gaseous LaH(NMe2)2, name: bis(dimethylamido)hydridolanthanum by binary-encounter-Bethe (BEB) theory on G0W0 levels//ωB97X-D3(BJ) (remark: not checked against measurements) → total electron-impact ionization cross section at 50 eV 24.2 Å², total electron-impact ionization cross section at 70 eV 25.0 Å², total electron-impact ionization cross section at 100 eV 24.0 Å², total electron-impact ionization cross section at 200 eV 18.6 Å², total electron-impact ionization cross section at 500 eV 10.7 Å², total electron-impact ionization cross section at 1000 eV 6.45 Å²